spinel MnFe2O4 (Fd-3m) by r2SCAN+U, with HSE06's ε∞ -> top of the phonon spectrum at Γ with the LO–TO correction applied 633 cm^-1, refractive index for light polarised along the slowest principal axis 2.31
BLiMgN2 (I-4m2), gap: own, wavelength: 589, thickness: 500 by r2SCAN with independent particles and r2SCANh's gap, at long wavelengths -> n(0) (IPA) 1.744, Δn(ω→0) in the IPA 0.245
ScSe3Sm (Pnma) by HSE06 (remark: 4f levels left out) -> calculated smallest direct gap 2.36 eV, calculated fundamental gap including spin–orbit effects 2.11 eV
Bi3ScSe6 (P21/m) by HSE06 (remark: with a line 82% as strong at 73 cm⁻¹) -> strongest IR-active phonon frequency from the HSE06 hybrid functional 118 cm^-1
Sb3SiZr2 (P-4m2) by r2SCAN -> atomic volume 22 A^3/atom
Lu2MnO6Ti (P21/c) by r2SCAN+U -> largest site-resolved magnetic moment 4.15 Bohr magnetons, saturation magnetization 0.00 T, energy advantage of parallel spin alignment over the best alternative arrangement -2 meV per magnetic atom
Li4Nb2Ni3O16Ti3 (P1), gap: HSE06, wavelength: 365, period: 100, width: 30, height: 150 by Meep, on r2SCAN+U with the gap of HSE06 -> extinction ratio of the wire grid at 365 nm 0.1 dB, WGP transmittance at 365 nm 96 %
Ba2O10W3 (C2/m) by r2SCAN -> atomic volume 14 A^3/atom
C3N6Y2 (R-3c) by Boltzmann equation in the hybrid HSE06 -> relative coherence contribution to the lattice thermal conductivity at 300 K (BTE, HSE06) 12.26 %, lattice thermal conductivity anisotropy ratio κ_max/κ_min at 300 K (BTE, HSE06) 1.72, min. principal κL (300 K, BTE, HSE06) 2.76 W m-1 K-1, average phonon linewidth-to-frequency ratio at 300 K from the Boltzmann transport equation with HSE06 2.94 %, Tr(κph)/3 at 300 K at the HSE06 level 3.42 W m-1 K-1
O6Sr3W (Fm-3m) by r2SCAN -> magnetization M 0.0 μ_B/atom
olivine-type CoMgO4Si by Boltzmann equation in r2SCAN+U -> wave-like tunneling fraction of the lattice thermal conductivity at 300 K from the Boltzmann transport equation with r2SCAN+U 7.00 %, r2SCAN+U BTE mode-averaged phonon linewidth normalized by frequency at 300 K 1.60 %
As3Ba3In (Pnma) by HSE06 -> calculated smallest direct gap 1.05 eV
Ga2O11V4 (P-1) by r2SCAN+U -> theoretical density 5.08 g cm⁻³, signed distance to the hull of all other phases (positive above) 28 meV/atom
BeP4Si2Zn(1 0 0) slab (I-4) by r2SCAN -> surface formation energy 1.1 J m-2
AlGaSe3 (Cc) by r2SCAN -> magnetization M 0.0 μ_B/atom
AlO4Zn3 (I-42m) by r2SCAN -> ΔEf -1.9 eV per atom
NaNbO3 (R-3c) by B3LYP -> electronic dielectric constant 5.08, frequency of the softest optical mode at the Brillouin-zone center -211 cm^-1, top of the phonon spectrum at Γ with the LO–TO correction applied 918 cm^-1
FeSn3 (Cmce) by r2SCAN -> ΔEf 0.2 eV per atom
Al4ScV2(3 2 1) slab (I4/mmm) by PBEsol -> surface formation energy 2.0 J m-2
AgPPtS2(1 0 0) slab (P21/c) by r2SCAN+rVV10 -> surface formation energy 0.2 J m-2
orthorhombic B2Mo2Ni by anisotropic Eliashberg theory in r2SCAN -> Tc (anisotropic Eliashberg, r2SCAN, any SOC correction included) 0.0 K
TlNi3O6 (Cmcm) by Meep, on r2SCAN with the gap of HSE06 -> extinction ratio of the wire grid at 365 nm 22.8 dB, WGP transmittance at 365 nm 68 %
AsIn3P2 (Cc) by r2SCAN+rVV10 -> atomic volume 26 A^3/atom
Al2GeS (I-42d) by TASK -> calculated direct–fundamental bandgap difference (TASK) 0.36 eV